A gallium-for-germanium substitution (site 4 of 5) in Ge<sub>5</sub>Si<sub>3</sub> in P3m1 (substituted fraction x = 1/45) was studied in PET-OMat-S (machine-learned potential), where its ΔE<sub>sub</sub> equals 0.2 eV. A silicon-for-arsenic substitution in ThCr2Si2-type BaRh<sub>2</sub>As<sub>2</sub> (substituted fraction x = 1/10) was studied in MACE-MPA-0 (machine-learned potential), where its ΔE<sub>sub</sub> equals -0.1 eV. Within LAK, a gallium-for-germanium substitution (site 2 of 2) in Pt<sub>2</sub>Ge in P31m (substituted fraction x = 1/9) (remark: doubtful: it includes the strain energy of another functional's geometry) is found to have a ΔE<sub>sub</sub> of -0.5 eV. A silver-for-magnesium substitution in antifluorite Mg<sub>2</sub>Ge in Fm-3m (substituted fraction x = 1/32) was studied in WC (remark: doubtful: it includes the strain energy of another functional's geometry), where its ΔE<sub>sub</sub> equals 0.7 eV. A fluorine-for-oxygen substitution in ZrO<sub>2</sub> in P4<sub>2</sub>/nmc (substituted fraction x = 1/16) was studied in vdW-DF2 (remark: doubtful: it includes the strain energy of another functional's geometry), where its ΔE<sub>sub</sub> equals 1.4 eV. Hf substituting for Ta in TaMo4 in I4/m (1 in 5) was studied in MACE-MPA-0 (machine-learned potential), where its ΔE<sub>sub</sub> equals 0.1 eV. A scandium-for-yttrium substitution in AlB2-type YB<sub>2</sub> in P6/mmm (substituted fraction x = 1/8) was studied in optB86b-vdW (remark: doubtful: it includes the strain energy of another functional's geometry), where its ΔE<sub>sub</sub> equals -0.4 eV. An arsenic-for-phosphorus substitution (next to 3 Ta and 3 W) in TaWMoP<sub>3</sub> in P3m1 (substituted fraction x = 1/12) was studied in SevenNet-l3i5 (machine-learned potential), where its ΔE<sub>sub</sub> equals 1.2 eV.